Calculated properties

[r2SCAN] tetragonal CeCoGe3 (I4mm): modulus of rigidity (G) = 55.6 GPa, elastic modulus = 141 GPa, Poisson's ratio = 0.27, ρ_calc = 7.66 g/cm³, bulk modulus = 102 GPa, universal anisotropy index A^U = 0.12
[r²SCAN+rVV10] tetragonal SrCoSi (P4/nmm): modulus of rigidity (G) = 31.9 GPa, elastic modulus = 76.9 GPa, Poisson's ratio = 0.21, ρ_calc = 4.30 g/cm³, bulk modulus = 36.7 GPa, universal anisotropy index A^U = 2.3
[r2SCAN] tetragonal ScAu6Si2 (P4/mmm): modulus of rigidity (G) = 20.3 GPa, elastic modulus = 58.1 GPa, Poisson's ratio = 0.43, ρ_calc = 13.5 g/cm³, bulk modulus = 134 GPa, universal anisotropy index A^U = 0.45
[r2SCAN] rhombohedral K7SrY2B15O30 (R32): modulus of rigidity (G) = 16.6 GPa, elastic modulus = 44.5 GPa, Poisson's ratio = 0.34, ρ_calc = 2.56 g/cm³, bulk modulus = 46.1 GPa, universal anisotropy index A^U = 8.1
[r2SCAN] orthorhombic Ba3Mg4In4 (Immm): modulus of rigidity (G) = 20.6 GPa, elastic modulus = 50.8 GPa, Poisson's ratio = 0.23, ρ_calc = 4.58 g/cm³, bulk modulus = 31.0 GPa, universal anisotropy index A^U = 0.25
[r2SCAN] monoclinic La2Ag3Zn (Cm): modulus of rigidity (G) = 17.1 GPa, elastic modulus = 46.7 GPa, Poisson's ratio = 0.37, ρ_calc = 7.74 g/cm³, bulk modulus = 55.8 GPa, universal anisotropy index A^U = 0.27
[r2SCAN] Ir3Zn8 (C2/m): modulus of rigidity (G) = 61.3 GPa, elastic modulus = 163 GPa, Poisson's ratio = 0.33, ρ_calc = 12.2 g/cm³, bulk modulus = 156 GPa, universal anisotropy index A^U = 2.7
[r2SCAN] tetragonal Ba2Mn2S5 (P4/mmm): modulus of rigidity (G) = 18.6 GPa, elastic modulus = 50.0 GPa, Poisson's ratio = 0.35, ρ_calc = 4.17 g/cm³, bulk modulus = 51.5 GPa, universal anisotropy index A^U = 1.9
[r²SCAN+rVV10] cubic Hg3Te2Cl2 (I213): modulus of rigidity (G) = 8.8 GPa, elastic modulus = 23.7 GPa, Poisson's ratio = 0.34, ρ_calc = 7.63 g/cm³, bulk modulus = 24.9 GPa, universal anisotropy index A^U = 0.03; vs lab value: density = 7.12 g/cm³ (powder)
[r²SCAN+rVV10] triclinic C11H12FIN4O3 (P1): modulus of rigidity (G) = 7.8 GPa, elastic modulus = 20.0 GPa, Poisson's ratio = 0.27, ρ_calc = 2.10 g/cm³, bulk modulus = 12.4 GPa, universal anisotropy index A^U = 3.2
[r²SCAN+U] trigonal CaMgVF6 (P-31c): modulus of rigidity (G) = 34.1 GPa, elastic modulus = 89.6 GPa, Poisson's ratio = 0.31, ρ_calc = 3.25 g/cm³, bulk modulus = 77.9 GPa, universal anisotropy index A^U = 0.86
[r2SCAN] orthorhombic TiIrSi (Pnma): modulus of rigidity (G) = 112 GPa, elastic modulus = 288 GPa, Poisson's ratio = 0.29, ρ_calc = 10.3 g/cm³, bulk modulus = 224 GPa, universal anisotropy index A^U = 0.09
[r2SCAN] tetragonal Sr2ScPt7P3 (I-4m2): modulus of rigidity (G) = 61.2 GPa, elastic modulus = 162 GPa, Poisson's ratio = 0.32, ρ_calc = 12.1 g/cm³, bulk modulus = 153 GPa, universal anisotropy index A^U = 0.24
[r2SCAN] rhombohedral Ba6RhPdAu2 (R3): modulus of rigidity (G) = 8.8 GPa, elastic modulus = 23.4 GPa, Poisson's ratio = 0.33, ρ_calc = 5.78 g/cm³, bulk modulus = 22.9 GPa, universal anisotropy index A^U = 0.20
[r2SCAN] ScNbAl2 (P4/mmm): modulus of rigidity (G) = 58.8 GPa, elastic modulus = 150 GPa, Poisson's ratio = 0.28, ρ_calc = 4.50 g/cm³, bulk modulus = 113 GPa, universal anisotropy index A^U = 2.1
[r2SCAN] TbZn12 (I4/mmm): modulus of rigidity (G) = 61.5 GPa, elastic modulus = 152 GPa, Poisson's ratio = 0.24, ρ_calc = 7.99 g/cm³, bulk modulus = 95.2 GPa, universal anisotropy index A^U = 0.18
[r²SCAN+rVV10] triclinic PbC12N4H10Cl2 (P-1): modulus of rigidity (G) = 6.1 GPa, elastic modulus = 15.7 GPa, Poisson's ratio = 0.30, ρ_calc = 2.24 g/cm³, bulk modulus = 9.1 GPa, universal anisotropy index A^U = 15
[r2SCAN] VPdPt (Cmcm): modulus of rigidity (G) = 87.5 GPa, elastic modulus = 230 GPa, Poisson's ratio = 0.31, ρ_calc = 13.4 g/cm³, bulk modulus = 204 GPa, universal anisotropy index A^U = 0.31
[r2SCAN] tetragonal LaYPd5Si2 (P4/mmm): modulus of rigidity (G) = 45.5 GPa, elastic modulus = 122 GPa, Poisson's ratio = 0.34, ρ_calc = 8.48 g/cm³, bulk modulus = 128 GPa, universal anisotropy index A^U = 0.23
[r2SCAN] orthorhombic CoRuP (Pnma): modulus of rigidity (G) = 113 GPa, elastic modulus = 296 GPa, Poisson's ratio = 0.31, ρ_calc = 9.11 g/cm³, bulk modulus = 254 GPa, universal anisotropy index A^U = 0.09
[r2SCAN] cubic PaPt5 (F-43m): modulus of rigidity (G) = 93.1 GPa, elastic modulus = 247 GPa, Poisson's ratio = 0.33, ρ_calc = 19.2 g/cm³, bulk modulus = 239 GPa, universal anisotropy index A^U = 0.20
[r2SCAN] hexagonal YbPdTl (P-62m): modulus of rigidity (G) = 26.3 GPa, elastic modulus = 70.6 GPa, Poisson's ratio = 0.34, ρ_calc = 12 g/cm³, bulk modulus = 72.6 GPa, universal anisotropy index A^U = 0.51
[r2SCAN] NiIr2Pt (P4mm): modulus of rigidity (G) = 154 GPa, elastic modulus = 391 GPa, Poisson's ratio = 0.27, ρ_calc = 19.5 g/cm³, bulk modulus = 281 GPa, universal anisotropy index A^U = 0.31
[r2SCAN] tetragonal Mg2AgAu4Zn (P4/mmm): modulus of rigidity (G) = 25.5 GPa, elastic modulus = 70.9 GPa, Poisson's ratio = 0.39, ρ_calc = 12.4 g/cm³, bulk modulus = 109 GPa, universal anisotropy index A^U = 7.7
[r2SCAN] orthorhombic CuZnPdO4 (Imma): modulus of rigidity (G) = 52.8 GPa, elastic modulus = 143 GPa, Poisson's ratio = 0.36, ρ_calc = 6.52 g/cm³, bulk modulus = 168 GPa, universal anisotropy index A^U = 0.61
[r2SCAN] monoclinic NbO2 (P21/c): modulus of rigidity (G) = 82.0 GPa, elastic modulus = 212 GPa, Poisson's ratio = 0.29, ρ_calc = 5.72 g/cm³, bulk modulus = 166 GPa, universal anisotropy index A^U = 0.65; vs lab value: NbO2 (I41/a): density = 5.9 g/cm³ (single crystal, 293 K); NbO2 (tetragonal, I41/a): shear modulus = 97.19 GPa (296 K, Hill average from single-crystal constants, ultrasonic pulse), Poisson's ratio = 0.318 (298 K, Hill average from single-crystal constants, ultrasonic pulse), bulk modulus = 235.8 GPa (298 K, adiabatic, Hill average from single-crystal constants, ultrasonic pulse)
[r2SCAN] Ag2MnGaS4 (I-4): modulus of rigidity (G) = 13.8 GPa, elastic modulus = 38.7 GPa, Poisson's ratio = 0.40, ρ_calc = 4.50 g/cm³, bulk modulus = 65.4 GPa, universal anisotropy index A^U = 1.3
[r²SCAN+rVV10] triclinic C18H18Cl2F4N2Pd (P-1): modulus of rigidity (G) = 4.0 GPa, elastic modulus = 10.9 GPa, Poisson's ratio = 0.36, ρ_calc = 1.85 g/cm³, bulk modulus = 12.3 GPa, universal anisotropy index A^U = 9.9
[r2SCAN] La2Ni3PdSi4 (P-4m2): modulus of rigidity (G) = 62.8 GPa, elastic modulus = 162 GPa, Poisson's ratio = 0.29, ρ_calc = 6.73 g/cm³, bulk modulus = 129 GPa, universal anisotropy index A^U = 0.74
[r2SCAN] triclinic Sm3(BO3)S3 (P-1): modulus of rigidity (G) = 47.8 GPa, elastic modulus = 123 GPa, Poisson's ratio = 0.29, ρ_calc = 5.79 g/cm³, bulk modulus = 97.8 GPa, universal anisotropy index A^U = 0.16
[r2SCAN] La4PtAg2In (R-3m): modulus of rigidity (G) = 13.2 GPa, elastic modulus = 37.0 GPa, Poisson's ratio = 0.40, ρ_calc = 8.16 g/cm³, bulk modulus = 62.0 GPa, universal anisotropy index A^U = 2.1
[r2SCAN] tetragonal Sr2Pt3AgGe4 (P-4m2): modulus of rigidity (G) = 35.9 GPa, elastic modulus = 96.4 GPa, Poisson's ratio = 0.34, ρ_calc = 9.59 g/cm³, bulk modulus = 102 GPa, universal anisotropy index A^U = 0.54